Computed values

Calculations on ZnBr3Cl (C2/c) with r2SCAN+rVV10 yield a lowest optical vibration at Γ of 4 cm⁻¹ and a highest vibration at Γ, with the longitudinal shift of 313 cm⁻¹.

With a calculation of effective masses (r2SCAN on HSE06's structure, without spin-orbit coupling), we obtain for Mg6SbAsN2 (P4/mmm) a distance from the holes' edge to the other spin's of 0.00 eV and a mean mass of the heavier carrier in r2SCAN of 0.31 mₑ.